Cu3AsS4 (space group Pmn21) by DFT-r2SCAN → ρ_calc 4.52 g/cm³, energy above the lowest-energy combination of other phases 24 meV atom⁻¹, cohesion energy 3.57 eV/atom [lab value: density 4.43 g/cm³ (enargite)]
NiCr2O4 (space group I41/amd) by r2SCAN+U → ρ_calc 5.21 g/cm³, energy above the lowest-energy combination of other phases 23 meV atom⁻¹ [lab value: NiCr2O4 (spinel, Fd-3m): density 5.27 g/cm³]
Ga3Al2O6(AsO4) (space group Pmn21) by r2SCAN+rVV10 → ΔHf -2.31 eV/atom
KPtBi (space group Cmcm) by DFT-HSE06 → calculated electronic band gap 0.00 eV
Bi3Al3W2Se13 (space group P312) by the study of doping limits (r2SCAN+rVV10, against HSE06's band edges) → E_pin(p-type) − E_VBM 0.05 eV, n-type doping limit below the CBM 0.86 eV
HgSc2F6 (space group Fd-3m) by a fit to the RPA's screening (on r2SCAN's bands) → inverse screening length 1.28 Å⁻¹
Ta14Nb4W6GeS3 (space group P4mm) by DFT-PBEsol → modulus of rigidity 80 GPa, tensile modulus 208 GPa
MgGaS2Cl (space group R3m) by r2SCAN+rVV10 → average volume per atom 21.1 Å³/atom
MgSc7In23TcS48 (space group R3) by DFT-r2SCAN → average volume per atom 21.9 Å³/atom
KPa2ScP4 (space group R-3m) by DFT-r2SCAN → maximum local moment m_max 0.43 μ_B, magnetisation μ0M 0.00 T, E(lowest non-FM order) − E(FM) -27 meV per magnetic atom
Ta2FeAl3 (space group P63/mmc) by DFT-r2SCAN → root mean square Fermi velocity 3.32 10⁵ m/s, plasma frequency ωp along a 2.57 eV, unscreened plasma frequency along b 2.57 eV, c-axis plasma energy ħω_p 2.66 eV
ZnTcO3F3 (space group R3) by r2SCAN+rVV10 → calculated electronic band gap 2.69 eV